{"compound": "Cd(H₂PO₂)₂", "space_group": "C2/c, #15", "method": "r2SCAN+rVV10", "E_form [eV/atom]": -1.20}